{"formula": "CaTiO₃", "sg": "Imma", "case": "nitrogen incorporated on the oxygen sublattice (N_O) (4-fold site), 1 of 24 replaced", "xc": "r²SCAN", "unit-cell parameter a [Å]": 5.444, "lattice parameter b [Å]": 7.602, "lattice parameter c [Å]": 5.446, "doped-site bond distance d_avg, averaged over the 2 nearest neighbours [Å]": 1.984, "volume change per atom [%]": 0.688}
{"formula": "orthorhombic SiS2", "sg": "Ibam", "case": "Ru substituting for Si, 1 in 16", "xc": "HSEsol", "calculated largest eigenvalue gap in the neighborhood of the Fermi level [eV]": 1.817, "calculated electronic gap between occupied and empty levels [eV]": 1.817, "total spin moment per cell [μB]": 2, "maximum spin magnetic moment on a single atom [μB]": 1.234}
{"formula": "Hf₂TiGa₂", "sg": "P4/mbm", "xc": "r²SCAN", "volume per atom [A^3/atom]": 18}
{"formula": "In3AlAs4", "sg": "P3m1", "case": "(11-20) surface, 4.2 Å film", "xc": "r²SCAN", "CBM depth below vacuum [eV]": 3.5}
{"formula": "In₃AsSSe₂(100) slab", "sg": "Pmn2₁", "case": "6.2 Å thick film", "xc": "r²SCAN", "VBM depth below vacuum [eV]": 5.8}
{"formula": "Y4Pt4GaSn", "sg": "P4/m", "xc": "TM", "remark": "doubtful: it includes the strain energy of another functional's geometry", "Y₂Pt₂Sn–Y₂Pt₂Ga mixing energy (P4/mbm endmembers as reference) [meV/atom]": 2.412}
{"formula": "Cd3Zn3Se5Te", "sg": "Cm", "case": "neutral Se vacancy (site 5 of 5), 36-atom cell", "xc": "r²SCAN", "avg. 1NN radial relaxation around the defect (+ outward, − inward) [Å]": -0.363, "maximum displacement of a host atom from its unrelaxed position [Å]": 0.669}
{"formula": "NiAu7", "sg": "Fm-3m", "case": "neutral Au vacancy (next to 12 Au), 32-atom cell", "xc": "HSE", "remark": "doubtful: the average over energy may be far from the value at the Fermi level itself, and can even change the other way", "density of states within about 0.4 eV of the Fermi energy [states/eV per atom]": 0.315}
{"formula": "Heusler FeCo₂Ge", "sg": "Fm3̄m", "case": "silver incorporated on the cobalt sublattice (Ag_Co), 1 of 16 replaced", "xc": "r²SCAN", "density of states within about 0.4 eV of the Fermi energy [states/eV per atom]": 0.303, "spin polarisation of the electronic states near the Fermi level [%]": 0.14, "total spin moment per cell [μB]": 46.14, "maximum spin magnetic moment on a single atom [μB]": 3.147}
{"formula": "NbMnIrAl", "sg": "F4̄3m", "xc": "M11-L", "remark": "doubtful: the average over energy may be far from the value at the Fermi level itself, and can even change the other way", "density of states within about 0.4 eV of the Fermi energy [states/eV per atom]": 0.107}
{"formula": "La₃Pt₂Si₄", "sg": "C2/m", "case": "neutral antisite platinum on the silicon sublattice (Pt_Si) (next to 2 Pt and 1 Si), 27-atom supercell", "xc": "HISS", "density of states within about 0.4 eV of the Fermi energy [states/eV per atom]": 0.403}
{"formula": "CaCu₃SiGe₃O₁₂", "sg": "R3̄", "xc": "r²SCAN+rVV10", "remark": "doubtful", "hole effective mass (harmonic mean over directions) [m_0]": 4.726}
{"formula": "RuCu3Al6", "sg": "P3m1", "case": "Sn substituting for Al (site 3 of 6), 1 in 24", "xc": "r²SCAN", "substitutional energy [eV]": 0.9}
{"formula": "CuPtF6", "sg": "R-3", "case": "(10-10) surface, 5.8 Å film", "xc": "HSE", "VBM depth below vacuum [eV]": 9.9}
{"formula": "Rh₂Pd₃", "case": "(0001)-oriented film, ~11 Å thick ({111} of the parent cubic lattice), outermost Rh replaced by Co", "xc": "HSE", "density of states within about 0.2 eV of the Fermi energy [states/eV per atom]": 0.558, "spin polarisation of the electronic states near the Fermi level [%]": -55.77, "maximum spin magnetic moment on a single atom [μB]": 2.263}
{"formula": "MgZrPt₂", "sg": "Cmcm", "xc": "r²SCAN", "volume per atom [A^3/atom]": 18}